DFT results

exit-channel complex of the gas-phase Si(CH3)3(OCH3) + HOSiH2OSiH2OH → Si(CH3)3(OSiH2OSiH2OH) + CH3OH reaction, singlet; second reactant: a molecular model of a pair of neighbouring silanols; surface modeled: silica; ωB97X-D3(BJ); scissile Si–O bond distance: 3.81 angstrom; Mayer bond order of the Si–O bond broken in the reaction: 0.00; scissile H–O bond distance: 1.95 angstrom; Mayer bond order of the H–O bond broken in the reaction: 0.05; separation of the silicon and oxygen atoms between which the reaction forms a bond: 1.68 angstrom; silicon-oxygen bond order from Mayer analysis for the bond that the reaction forms: 0.95
NH3* → NH2* + H* on Ru(0001) precovered with 9.8 NH/nm², supercell area of 1.02 nm²; rev-vdW-DF2 (remark: the layer rearranges into a higher form than its reference, and a lower one may exist); transition-state N–H bond length for the bond being broken: 1.54 angstrom; ν_imag of the transition state (magnitude, slab frozen): 1103 cm⁻¹; net charge on the adsorbate at the saddle point (Bader partitioning): -0.33 e; zero-point energy correction to the forward activation energy: -0.27 eV
a-GaZnO (Ga:Zn = 2:1), Zn atom (with a share of the trapped electrons; neighbours O at 1.83 and 2.14 Å; nearest metal Ga at 2.35 Å; 1.29 Å from the defect) at an O vacancy (charge 0; the missing O was bonded to 1 Ga and 2 Zn; nearest metals Zn at 1.3 Å, Ga at 1.8 Å, Zn at 2.8 Å, Ga at 3.0 Å and Zn at 3.1 Å); DFT-r2SCAN (remark: such values missed their lab check; a learned potential made the glass; includes a lasting rearrangement of the glass); ⁶⁷Zn quadrupolar coupling constant C_Q: -50.7 MHz; electric field gradient asymmetry parameter: 0.84
aqueous cleavage of the Si-Si bond of SiF-Si across the dimer of a nine-atom cage cut from Si(100) and capped with H (a cluster model of silicon) by water, 3 additional explicit water molecules, pure water, direct pathway without an adduct; ωB97M-V/C-PCM//B3LYP-D4 (remark: this method missed its lab check; a lower path may exist); Gibbs free energy of activation ΔG‡ at 25 °C for the greatest climb from the reactants or any previously reached minimum: 99.8 kJ mol⁻¹; log10 k (Eyring, per bond, k in s⁻¹, 25 °C, pure water): -4.7
indium (In) (I4/mmm, #139), body-centred tetragonal structure, in tension along [110], other stresses relaxed; DFT-r2SCAN (remark: this method missed its lab check; in r2SCAN the structure is unstable, or nearly so, even before it's strained; so low a stress is rough, and there may be a later peak; the functionals may not fail in the same way; earlier instabilities weren't tested); σ_ideal/E: 0.013
a-GaZnO (Ga:Zn = 1:1), O atom (bonded to 2 Ga and 1 Zn; 1.76 Å from the defect) at interstitial H (charge -1; as a hydroxyl; nearest metals Ga at 2.4 Å, Ga at 2.5 Å, Zn at 2.5 Å, Ga at 2.7 Å and Ga at 2.9 Å); HSE06 on r2SCAN geometries (remark: such values missed their lab check; a learned potential made the glass; metals trap two of the electrons, and in HSE06 such forms are almost never as stable as charge +1; includes a lasting rearrangement of the glass); ¹⁷O quadrupolar coupling constant C_Q: -3.82 MHz
a Si dangling bond (backed by three O) near the interface of SiO2 on Si(001) (model 3), 3.6 Å into the amorphous SiO2 from interface 2, total charge 0, reaction: Si• + H2 → Si-H + H; DFT-HSE06 (remark: one path at one site in one model; this method missed its lab check); ETS − EIS: 0.46 eV; reverse reaction barrier: 0.16 eV; reaction energy ΔEr (EFS − EIS): 0.30 eV
monoclinic gallium oxide, Co_Ga, charge -1, spin 3/2, on the Ga site with 6 O at a mean 2.00 Å, about Cs symmetry, nucleus: O with 2 Ga at 1.80 to 1.89 Å and 1 Co at 2.05 Å, 2.05 Å from the atom with the most spin, mean of 2 alike; DD-PBE0 on HSE06 geometries (remark: the sign means little, as η is near 1); ¹⁷O NQCC: -4.41 MHz
an adlayer of AlCl on Rh(111), 1.01 nm² cell; rev-vdW-DF2 (remark: not checked against measurements); ΔE_ads per adsorbate (mean, 1.0 nm^-2, negative = exothermic): -3.33 eV; ΔE_ads per adsorbate (mean, 7.9 nm^-2, negative = exothermic): -3.61 eV; ΔE_ads per adsorbate (mean, 8.9 nm^-2, negative = exothermic): -3.46 eV; ΔE_ads per adsorbate (mean, 9.9 nm^-2, negative = exothermic): -3.31 eV
amorphous In-Ga-Zn-O (In:Ga:Zn = 3:1:1), In atom (bonded to 5 O at 2.05 to 2.28 Å), pristine, quenched model 3; DFT-r2SCAN (remark: such values missed their lab check, which had only other elements; a learned potential made the glass; the sign means little, as η is near 1); QCC C_Q for In-115: -232 MHz; electric field gradient asymmetry parameter: 0.95
gas-phase electron–GaBr3(CO) collision process yielding the GaBr2(CO)⁺ fragment ion, a neutral Br atom and 2 free electrons; r2SCAN-D4//ωB97X-D3(BJ) (remark: not checked against measurements); thermodynamic threshold (T = 0 K): 10.96 eV
Pca2₁ Hf0.5Zr0.5O2 with Sc on 6.25% and Ta on 6.25% of the cation sites, zero stress, single Hf14Zr14Sc2Ta2O64 SQS cell, homogeneous polarization switching with polar and spacer layers interchanged; HSE06 on r2SCAN+rVV10 geometries (remark: not checked against measurements; may be too low, as this method's own top may lie elsewhere; another path to the same state is lower); energy barrier for polarization reversal: 42.1 meV per formula unit
dangling bond of a carbon antisite (top-layer silicon site, bonded to three carbon atoms) near the polar-face 4H-SiC–SiO2 interface of model 4, 0.9 Å into the 4H-SiC from interface 1, the Si face, (0001), of 4H-SiC against SiO2, total charge +1, reaction: C-H + H in a bond of the channel → bare C + H2; r2SCAN + transition-state theory with a kT/h prefactor (remark: one path at one site in one model; the bonds that change differ from those named; the same calculation in HSE06 missed its lab check); log10 of the ZPE-corrected reverse rate constant in s⁻¹ at 125 °C: -0.4; log10 of the ZPE-corrected reverse rate constant in s⁻¹ at 400 °C: 5.3
polar Pca2_1 Hf0.5Zr0.5O2(111) slab between the (0001) faces of two ruthenium electrodes shorted together, 6 cation planes thick, ordered alloy, hcp Ru strained to fit the film, abrupt single-domain model, polarization counted from cubic fluorite, polarized from bottom to top, with one O vacancy just under cation plane 3 from the bottom (by its place in the cubic fluorite), on a site that is fourfold in the bulk, one per 45 Å², neutral cell, planes counted from the interface that the polarization points away from; r2SCAN+rVV10 (remark: not checked against measurements); energy shift of the bands in cation layer 1 upon defect formation (EF set to zero): -0.02 eV; energy shift of the bands in cation layer 2 upon defect formation (EF set to zero): -0.02 eV; energy shift of the bands in cation layer 3 upon defect formation (EF set to zero): 0.06 eV; energy shift of the bands in cation layer 4 upon defect formation (EF set to zero): -0.06 eV; energy shift of the bands in cation layer 5 upon defect formation (EF set to zero): -0.02 eV; energy shift of the bands in cation layer 6 upon defect formation (EF set to zero): 0.00 eV
gas-phase dissociative ionization e⁻ + Ga(OEt)3 → Ga(OEt)2 + OEt⁺ (rearranged) + 2 e⁻; PBE0-D3(BJ)//ωB97X-D3(BJ) (remark: not checked against measurements); thermodynamic threshold (T = 0 K): 9.90 eV
acid dissociation [BiF2(H2O)5]⁺ ⇌ [BiF2(OH)(H2O)2] + 2 H2O + H⁺ in water; ωB97M-V/C-PCM//B3LYP-D4 with no outer waters and a literature proton hydration energy (remark: the same calculation in ωB97M-V/SMD missed its lab check); pK_a at 25 °C: -1.7